unsupported (101) nanosheet comprising 6 cationic layers of t-ZrO2 (P42/nmc), indexed on a 3.6 × 3.6 × 5.2 Å cell, with 2 H2O taken up on each face, doped with 2 Al for Zr and 1 O vacancy per 45 Å² cell, dopants in the outermost cation layer; r2SCAN on r2SCAN+rVV10 geometries (remark: not checked against measurements; includes a lasting rearrangement of the host); ΔE_sol vs. corundum and monoclinic ZrO2: 0.272 eV per Al
GaAl3P4 (P-43m, cubic), tantalum interstitial, ordered phase of the alloy; DD-RSH-CAM (remark: a lower state may be missing; this method missed its lab check on levels); photoluminescence linewidth at 300 K for recombination of a conduction-band electron with the defect in charge state +2: 0.24 eV